{"compound": "Al4Ga4Se7S", "space_group": "P3m1", "system": "biaxially strained by +1.5% in the (0001) plane", "method": "HSE06+D3", "calculated smallest direct gap [eV]": 1.678, "energy relative to the unstrained cell [meV/atom]": 4.180, "mean in-plane stress, positive in tension [GPa]": 1.795}
{"compound": "TaZr2HfSe8", "space_group": "P2/m", "system": "uniaxial [100] strain of +2.4%", "method": "rev-vdW-DF2", "volume [Å³ per atom]": 24}
{"compound": "SnPu3", "space_group": "P4mm", "method": "rMS-RPBEl", "magnetic moment [μB per atom]": 0.0}
{"compound": "TiSn3TeS7", "space_group": "Pm", "method": "HSE06+D3(BJ)", "remark": "doubtful: it includes the strain energy of another functional's geometry", "formation energy [eV per atom]": -0.7}
{"compound": "SnCdK2I6", "space_group": "R3", "method": "PBEsol", "bulk modulus [GPa]": 19}
{"compound": "TiSi3NbC5", "space_group": "P3m1", "system": "uniaxial [0001] strain of -1%", "method": "GAM", "calculated band gap [eV]": 0.0}
{"compound": "Co3P4", "space_group": "Immm", "method": "PBEsol", "lattice constant a [Å]": 2.525, "lattice constant b [Å]": 3.284, "lattice constant c [Å]": 21.15, "mean distance from the Co site to its first shell of neighbours [Å]": 2.372}
{"compound": "Al5ZrC4", "space_group": "P3m1", "method": "PET-OMAD-S (machine-learned potential)", "remark": "without LO-TO splitting", "highest zone-center phonon [cm⁻¹]": 623}